Q: What does r2SCAN give for MgGa4Al4 (I4/mmm)?
A: The permittivity at 633 nm (ε1) is -58 and the permittivity at 633 nm (ε2) is 25.

Q: What does r2SCAN give for Hf6NbRh5 (Immm)?
A: The colour CIELAB (L*) is 78, the colour CIELAB (a*) is 2, the colour CIELAB (b*) is 6 and the colour CIELAB (C*) is 6.

Q: What does r2SCAN + spin-orbit coupling give for HgGeBr2 (R3m)?
A: The valence spin splitting is 27 meV and the conduction spin splitting is 0.00 meV.

Task: estimate the r2SCAN shifted to the HSE06 gap result for potassium triniobate (KNb3O8) (Cmcm).
Answer: refractive index at long wavelengths 1.99, electronic permittivity 3.97, refractive index at 589 nm 2.04, birefringence at long wavelengths 0.094, birefringence at 589 nm 0.098 and Abbe number 27

Task: estimate the r2SCAN+rVV10 result for KInBr3 (P-3).
Answer: gap slope with pressure -11.8 meV/GPa, computed gap slope with log volume 0.20 eV, computed least direct gap slope with log volume 0.25 eV and hydrostatic bulk modulus 17.0 GPa

Q: What does r2SCAN+rVV10 give for (NH4)2PtI6 (Fm-3m)?
A: The mean electron effective mass is 0.31 electron masses.

Q: What does r2SCAN give for RhPt3Al (Cmcm)?
A: The states at Fermi level with spin-orbit coupling is 0.75 per eV per atom and the cohesive energy with spin-orbit coupling is 5.37 eV/atom.

Q: What does r2SCAN give for MgSnTeO6 (P321)?
A: The electron mass (in the ab plane) is 0.33 m_e and the electron mass (along c) is 0.39 m_e.

Task: estimate the r2SCAN result for TlCuMnS2 (I-4m2).
Answer: electron mass (in the ab plane) 0.31 m_e and electron mass (along c) 0.82 m_e

Task: estimate the r2SCAN result for Sc2Rh5AuB2 (P4/mbm).
Answer: plasma frequency 3.84 eV, rms Fermi velocity 4.22 ×10⁵ m/s, resistivity times mean free path 14.8 ×10⁻¹⁶ Ω m², lowest plasma frequency 2.25 eV, highest plasma frequency 5.84 eV and resistivity times mean free path along best axis 6.47 ×10⁻¹⁶ Ω m²

Q: What does r2SCAN+rVV10 give for Sr3Pd2Sb3 (Cmcm)?
A: The wavelength (dip in reflectance) is 500 nm and the reflectance (dip in reflectance) is 33 %.

Q: What does r2SCAN give for LiRhCd2 (Fm-3m)?
A: The states at the Fermi level per eV per atom of its element (Rh 4d) is 0.50 and the states at the Fermi level per eV per atom of its element (Cd 4d) is 0.010.

Task: estimate the HSE06 result for UOICl (R3m).
Answer: computed band gap 1.95 eV

Task: estimate the HSE06 result for ordered LaGa0.125Al0.875O3 (Pm-3m).
Answer: computed band gap 4.84 eV

Q: What does r2SCAN give for Ti5NiIr4 (P4/mmm)?
A: The mean Bader basin volume (Ti) is 9.1 Å³, the mean Bader basin volume (Ni) is 16.2 Å³ and the mean Bader basin volume (Ir) is 21.0 Å³.

Q: What does r2SCAN give for TiMoNi14 (P4/mmm)?
A: The formation energy is -0.09 eV per atom.

Q: What does r2SCAN give for La3Mg7Ir4 (C2/m)?
A: The shear modulus is 29.9 GPa, the Young's modulus is 79.3 GPa, the Poisson ratio is 0.33, the density is 7.46 g/cm³, the hydrostatic bulk modulus is 74.8 GPa and the universal anisotropy index is 0.57.

Q: What does r2SCAN give for ZrPt2Cu (Pmmn)?
A: The states at the Fermi level per eV per atom of its element (Zr 4d) is 0.54, the states at the Fermi level per eV per atom of its element (Pt 5d) is 0.15 and the states at the Fermi level per eV per atom of its element (Cu 3d) is 0.095.

Q: What does r2SCAN+rVV10 give for SrCaZnSbP (Cmc21)?
A: The volume is 27.1 Å³ per atom.

Q: What does HSE06 give for NaUSb2S6 (R3)?
A: The computed least direct gap is 2.10 eV.

Task: estimate the r2SCAN+U+rVV10 shifted to the HSE06 gap result for Cu2MnI4 (P-42m).
Answer: refractive index at long wavelengths 2.17, electronic permittivity 4.70, refractive index at 589 nm 2.27, birefringence at long wavelengths 0.002, birefringence at 589 nm 0.003 and Abbe number 15

Task: estimate the r2SCAN result for MgHf (R-3m).
Answer: states at the Fermi level 0.54 per eV per atom

Task: estimate the r2SCAN result for TmTl3 (Pm-3m).
Answer: field gradient Vzz (Tm) 0.00 ×10²¹ V/m², field gradient Vzz (Tl) 28.7 ×10²¹ V/m² and field gradient's asymmetry (Tl) 0.00

Task: estimate the r2SCAN+rVV10 result for Ba2AgAuAs2 (P-6m2) (remark: metallic, and in good metals electrons carry most of the heat).
Answer: bulk over shear modulus 1.63, longitudinal sound speed 3.74 km/s, transverse sound speed 2.17 km/s, mean sound speed 2.41 km/s, Debye temperature 239 K and minimum lattice thermal conductivity 0.50 W/(m K)

Task: estimate the r2SCAN+rVV10 result for KSrInAs2 (C2/m).
Answer: mean electron effective mass 0.14 electron masses

Q: What does r2SCAN give for Ga11O15N (P1)?
A: The distance to the next valence band is 0.03 eV.

Q: What does r2SCAN give for Na2BSO4F3 (P-1)?
A: The quadrupole coupling size (S) is 8.71 MHz and the highest NQR line (S) is 4.36 MHz.

Q: What does r2SCAN+rVV10 give for CeTeCl (Pnma)?
A: The bulk over shear modulus is 1.99, the longitudinal sound speed is 4.13 km/s, the transverse sound speed is 2.26 km/s, the mean sound speed is 2.52 km/s, the Debye temperature is 249 K and the minimum lattice thermal conductivity is 0.53 W/(m K).

Task: estimate the r2SCAN result for Ca2Zn3Al4Sn (P-4m2).
Answer: interband ε2 (3 eV) 20 and interband ε2 (5 eV) 5.1

Task: estimate the r2SCAN result for La2Rh4PdGe3 (P-4m2).
Answer: nearest neighbours (Rh–Ge) 2.44 Å, nearest neighbours (Rh–Pd) 2.63 Å and nearest neighbours (La–Rh) 3.12 Å

Task: estimate the r2SCAN result for Sc3ZrC2S2 (P3m1).
Answer: unscreened plasma energy of free electrons 3.10 eV, least unscreened plasma energy over polarisations 0.85 eV, lowest plasmon 1.10 eV, interband onset 0.44 eV, width of clear window above plasmon 0.33 eV and sunlight absorbed by an opaque piece 62 %

Q: What does r2SCAN give for Mn4Al11 (P-1)?
A: The electrons per atom (filled shells, Mn 3d) is 6.0, the band centre from the Fermi level (filled shells, Mn 3d) is -2.09 eV, the electrons per atom (filled shells, Al 3p) is 2.2 and the band centre from the Fermi level (filled shells, Al 3p) is -4.16 eV.